Simulation summary

Interstitial P in orthorhombic YF3 in Pnma was studied in r²SCAN, where its nearest-neighbour distance dNN of P (neighbour: F), charge +5 equals 1.60 Å, its nearest-neighbour distance dNN of P (neighbour: F), charge +3 equals 1.65 Å, its nearest-neighbour distance dNN of P (neighbour: F), charge +1 equals 1.79 Å, its nearest-neighbour distance dNN of P (neighbour: F), charge 0 equals 1.78 Å, its nearest-neighbour distance dNN of P (neighbour: F), charge -1 equals 1.73 Å and its nearest-neighbour distance dNN of P (neighbour: Y), charge -3 equals 2.73 Å.